Relaxed structures from a DFT study of the ligand transfer F* + Al(CH3)3 → CH3* + AlF(CH3)2, which hands CH3 to a top Ga atom (originally bonded to 3 F and 2 O) on fluorinated β-Ga2O3(010), with 11.6 F per nm²

They can include metastable forms and reference structures, such as a clean host or a free molecule. Learned potentials proposed many of the starting structures, and made any amorphous part.

A slab (AlC3F32Ga48H9O56), relaxed in r2SCAN+rVV10 with the first 48 atoms held:
149
Lattice="11.595 0 0 -2.9132 11.8541 0 0 0 27.5" pbc="T T F"
F 0.421 1.846 6.002
F 6.207 1.847 6.006
F 2.45 10.017 6.001
F 8.243 10.016 6
F 1.438 5.93 6.186
F 7.235 5.929 6.186
F 4.337 5.929 6.371
F 10.134 5.93 6.371
Ga 0.072 5.023 7.224
Ga 5.868 5.022 7.224
Ga 2.802 6.839 7.224
Ga 8.6 6.838 7.224
F 1.545 0.019 7.572
F 7.342 0.02 7.572
Ga 1.18 1.976 7.566
Ga 6.975 1.976 7.567
O 1.456 3.825 7.609
F 4.438 3.794 7.647
O 7.253 3.825 7.608
F 10.237 3.793 7.646
O 1.418 8.035 7.608
O 7.216 8.034 7.609
F -1.565 8.067 7.646
F 4.232 8.066 7.645
Ga 1.692 9.885 7.566
Ga 7.489 9.884 7.566
F 1.327 11.842 7.574
F 7.126 11.844 7.573
O 0.003 5.939 8.832
O 2.871 5.923 8.832
O 5.801 5.938 8.832
O 8.669 5.922 8.832
O 2.711 2.022 8.922
O 8.508 2.022 8.923
Ga 2.882 4.02 8.894
Ga 8.68 4.019 8.893
Ga -0.009 7.841 8.893
Ga 5.79 7.84 8.894
O 0.161 9.838 8.921
O 5.959 9.839 8.92
Ga 4.268 1.071 9.055
Ga 10.066 1.071 9.054
O 0.104 1.823 9.086
O 5.9 1.823 9.087
O 2.77 10.037 9.085
O 8.567 10.038 9.085
Ga -1.396 10.79 9.053
Ga 4.402 10.79 9.053
Ga 5.76 4.839 10.314
Ga -0.041 4.853 10.327
Ga 2.902 7.019 10.312
Ga 8.716 7.014 10.318
O 4.153 3.964 10.377
O 9.955 3.963 10.375
O -1.278 7.899 10.376
O 4.51 7.897 10.369
O 7.329 3.836 10.472
O 1.535 3.855 10.466
O 1.343 8.032 10.474
O 7.13 8.006 10.457
Ga 7.323 10 10.547
O 4.259 0.082 10.609
O 10.062 0.05 10.579
Ga 7.135 1.843 10.571
Ga 1.341 1.863 10.56
Ga 1.536 10.027 10.57
O -1.398 11.807 10.579
O 4.417 11.783 10.605
O 8.62 5.975 11.841
Ga 2.97 4.079 11.89
Ga 8.78 4.057 11.895
O 0.08 5.892 11.855
O 5.845 5.853 11.866
O 2.825 5.999 11.854
Ga -0.098 7.808 11.9
Ga 5.695 7.766 11.861
O 2.774 2.088 11.992
O 8.586 2.069 11.991
O 0.08 9.799 11.983
O 5.879 9.763 12.003
O 8.511 9.873 12.05
Ga 10.155 1.072 12.118
O 5.986 1.903 12.097
O 0.154 1.97 12.069
O 2.685 9.953 12.109
Ga -1.495 10.788 12.116
Ga 4.347 1.083 12.19
Ga 4.309 10.792 12.173
O 4.211 4.096 13.37
O 10.027 4.153 13.375
Ga 5.859 4.794 13.372
Ga 0.06 4.909 13.404
Ga 2.807 7.029 13.366
Ga 8.676 6.956 13.386
O -1.309 7.733 13.384
O 4.452 7.774 13.37
O 1.604 3.944 13.51
O 7.439 3.916 13.503
O 7.093 7.88 13.454
O 1.272 7.993 13.521
Ga 7.259 9.923 13.515
O 1.383 -0.001 13.611
Ga 1.414 1.91 13.555
Ga 7.229 1.868 13.606
Ga 1.388 10.025 13.581
O 7.173 11.822 13.593
O 4.256 0.063 13.721
O 4.374 11.79 13.742
F -0.125 2.144 14.79
O 8.679 2.123 14.836
F 5.756 2.18 14.752
F 2.821 5.949 14.849
Ga 5.65 7.796 14.774
F 8.753 9.653 14.777
F 2.938 9.868 14.834
O 2.773 2.137 14.864
Ga 3.102 3.964 14.87
Ga 8.943 3.963 14.88
F 5.879 5.905 14.886
F 8.544 5.915 14.888
F 0.124 5.968 14.909
Ga -0.239 7.93 14.939
O 5.96 9.605 14.912
O -0.021 9.779 14.856
Ga 10.038 0.917 15.195
Ga -1.495 10.908 15.212
Ga 4.588 10.763 15.297
Ga 4.097 0.961 15.411
H 1.879 8.019 15.97
F 8.467 11.793 16.057
F 8.694 0.026 16.252
F -1.284 7.789 16.343
F 2.383 0.006 16.389
F 4.763 7.627 16.414
F 9.657 4.112 16.467
F 3.809 4.166 16.459
H 6.135 0.751 16.94
C 5.057 0.624 17.047
F 4.109 10.088 17.015
C 1.854 8.013 17.066
H 1.529 7.025 17.399
H 1.12 8.747 17.404
H 1.902 11.495 17.443
Al 3.683 8.445 17.624
H 4.711 1.382 17.752
C 4.462 8.245 19.378
H 5.542 8.409 19.353
H 4.294 7.247 19.788
H 4.047 8.959 20.095

A slab (CF31Ga48H3O56), relaxed in r2SCAN+rVV10 with the first 48 atoms held:
139
Lattice="11.595 0 0 -2.9132 11.8541 0 0 0 27.5" pbc="T T F"
F 0.421 1.846 6.002
F 6.207 1.847 6.006
F 2.45 10.017 6.001
F 8.243 10.016 6
F 1.438 5.93 6.186
F 7.235 5.929 6.186
F 4.337 5.929 6.371
F 10.134 5.93 6.371
Ga 0.072 5.023 7.224
Ga 5.868 5.022 7.224
Ga 2.802 6.839 7.224
Ga 8.6 6.838 7.224
F 1.545 0.019 7.572
F 7.342 0.02 7.572
Ga 1.18 1.976 7.566
Ga 6.975 1.976 7.567
O 1.456 3.825 7.609
F 4.438 3.794 7.647
O 7.253 3.825 7.608
F 10.237 3.793 7.646
O 1.418 8.035 7.608
O 7.216 8.034 7.609
F -1.565 8.067 7.646
F 4.232 8.066 7.645
Ga 1.692 9.885 7.566
Ga 7.489 9.884 7.566
F 1.327 11.842 7.574
F 7.126 11.844 7.573
O 0.003 5.939 8.832
O 2.871 5.923 8.832
O 5.801 5.938 8.832
O 8.669 5.922 8.832
O 2.711 2.022 8.922
O 8.508 2.022 8.923
Ga 2.882 4.02 8.894
Ga 8.68 4.019 8.893
Ga -0.009 7.841 8.893
Ga 5.79 7.84 8.894
O 0.161 9.838 8.921
O 5.959 9.839 8.92
Ga 4.268 1.071 9.055
Ga 10.066 1.071 9.054
O 0.104 1.823 9.086
O 5.9 1.823 9.087
O 2.77 10.037 9.085
O 8.567 10.038 9.085
Ga -1.396 10.79 9.053
Ga 4.402 10.79 9.053
Ga 5.758 4.846 10.32
Ga -0.038 4.855 10.326
Ga 2.908 7.008 10.328
Ga 8.711 7.013 10.317
O 4.148 3.975 10.378
O 9.958 3.966 10.373
O -1.28 7.899 10.373
O 4.513 7.892 10.38
O 7.332 3.848 10.467
O 1.534 3.856 10.47
O 1.345 8.028 10.483
O 7.132 8.004 10.461
Ga 7.325 9.996 10.547
O 4.269 0.073 10.609
O 10.061 0.05 10.58
Ga 1.341 1.861 10.563
Ga 7.134 1.859 10.562
Ga 1.537 10.02 10.576
O -1.392 11.802 10.582
O 4.412 11.798 10.58
O 8.628 5.978 11.847
Ga 2.97 4.078 11.897
Ga 8.785 4.063 11.891
O 0.076 5.893 11.861
O 5.85 5.856 11.871
O 2.819 6.005 11.882
Ga -0.106 7.804 11.889
Ga 5.695 7.767 11.892
O 2.774 2.08 11.987
O 8.584 2.077 11.98
O 0.085 9.79 11.995
O 5.887 9.763 11.981
Ga 10.15 1.072 12.122
O 5.97 1.942 12.075
O 0.156 1.958 12.07
O 2.689 9.937 12.133
O 8.518 9.874 12.052
Ga -1.489 10.79 12.123
Ga 4.316 10.774 12.106
Ga 4.351 1.087 12.183
O 4.217 4.085 13.364
O 10.03 4.124 13.369
Ga 5.856 4.81 13.386
Ga 0.063 4.883 13.397
Ga 2.831 7.02 13.415
Ga 8.657 6.966 13.387
O -1.319 7.75 13.375
O 4.458 7.795 13.391
O 1.609 3.924 13.508
O 7.44 3.916 13.508
O 7.084 7.893 13.481
Ga 7.277 9.918 13.515
Ga 1.413 1.9 13.563
Ga 7.222 1.897 13.571
O 1.306 8.014 13.589
Ga 1.384 10.032 13.592
O -1.535 11.842 13.626
O 4.359 11.826 13.621
O 7.159 11.826 13.599
O 4.272 0.061 13.713
F -0.127 2.123 14.791
F 5.757 2.14 14.756
O 8.658 2.106 14.843
F 8.779 9.648 14.807
O 2.783 2.119 14.859
Ga 3.122 3.95 14.876
Ga 8.946 3.956 14.879
F 2.805 5.913 14.878
F 5.903 5.894 14.878
F 8.597 5.918 14.888
F 0.118 5.964 14.875
Ga 5.61 7.82 14.87
Ga -0.234 7.935 14.897
O 5.977 9.66 14.873
O -0.003 9.791 14.874
F 2.983 9.98 15.092
Ga 4.614 10.809 15.124
Ga 10.01 0.919 15.207
Ga -1.488 10.907 15.235
Ga 4.131 0.978 15.408
F 8.347 11.782 16.098
F 8.479 0.003 16.28
F 2.282 0.021 16.447
F 3.933 4.066 16.418
F -1.008 7.767 16.45
F 4.776 7.775 16.404
F 9.676 4.074 16.456
C 5.035 0.44 17.021
H 6.105 0.646 16.962
H 1.929 11.243 17.226
H 4.628 1.035 17.838
